DFT results

We ran r2SCAN + SOC on InCuTeS in I212121 (remark: The undoped crystal's own electrons and holes change the coefficient by 10 μV/K or more up to 10¹⁸ per cm³ at 300 K, up to 10¹⁹ at 600 K and up to 10²⁰ at 900 K, and the second set's often at heavier doping and lower temperature too. Those values, of which some even have their sign reversed, hang on the gap, and on giving electrons and holes the same relaxation time. r2SCAN usually makes a gap too narrow. HSE06 gives these bands a gap of 0.71 eV) and found that its thermoelectric power of the undoped crystal at room temperature with density-of-states scattering is -246 μV K⁻¹, its thermoelectric power of the undoped crystal at 600 K with density-of-states scattering is -123 μV K⁻¹ and its thermoelectric power of the undoped crystal at 900 K with density-of-states scattering is -85 μV K⁻¹.
We ran r2SCAN + SOC on hexagonal CuSe (remark: The undoped crystal's own electrons and holes change the coefficient by 10 μV/K or more up to 10²¹ per cm³ at 300 K, up to 10²¹ at 600 K and up to 10²¹ at 900 K, and the second set's often at heavier doping and lower temperature too. Those values hang on the overlap, and on giving electrons and holes the same relaxation time. r2SCAN can close a real gap) and found that its thermoelectric power of the undoped crystal at room temperature with density-of-states scattering is 1 μV K⁻¹, its thermoelectric power of the undoped crystal at 600 K with density-of-states scattering is 2 μV K⁻¹ and its thermoelectric power of the undoped crystal at 900 K with density-of-states scattering is 2 μV K⁻¹.
We ran r2SCAN + SOC on rhombohedral BiAgSe2 (remark: The undoped crystal's own electrons and holes change the coefficient by 10 μV/K or more up to 10¹⁸ per cm³ at 300 K, up to 10¹⁹ at 600 K and up to 10²⁰ at 900 K, and the second set's often at heavier doping and lower temperature too. Those values hang on the gap, and on giving electrons and holes the same relaxation time. r2SCAN usually makes a gap too narrow. HSE06 gives these bands a gap of 0.38 eV) and found that its thermoelectric power of the undoped crystal at room temperature with density-of-states scattering is -315 μV K⁻¹, its thermoelectric power of the undoped crystal at 600 K with density-of-states scattering is -155 μV K⁻¹ and its thermoelectric power of the undoped crystal at 900 K with density-of-states scattering is -86 μV K⁻¹.
We ran HSE06 + SOC on ScNbPt2Sn2 in Pmn21 and found that its thermoelectric power of the undoped crystal at 600 K with density-of-states scattering is 100 μV K⁻¹ and its thermoelectric power of the undoped crystal at 900 K with density-of-states scattering is 135 μV K⁻¹.
When MgBa2P2 in Cmc21 is calculated with r2SCAN + SOC, the thermoelectric power of the undoped crystal at 600 K with density-of-states scattering is -766 μV K⁻¹ and the thermoelectric power of the undoped crystal at 900 K with density-of-states scattering is -589 μV K⁻¹.
We ran r2SCAN + SOC on Ba6TeSe3S2 in C2/m and found that its thermoelectric power of the undoped crystal at 900 K with density-of-states scattering is -434 μV K⁻¹.
We ran r2SCAN + SOC on BaCdAsF in P4/nmm and found that its thermoelectric power of the undoped crystal at 600 K with density-of-states scattering is -932 μV K⁻¹ and its thermoelectric power of the undoped crystal at 900 K with density-of-states scattering is -641 μV K⁻¹.
When Ag2SrTe2 in P-3m1 is calculated with HSE06 + SOC, the thermoelectric power of the undoped crystal at 900 K with density-of-states scattering is -824 μV K⁻¹.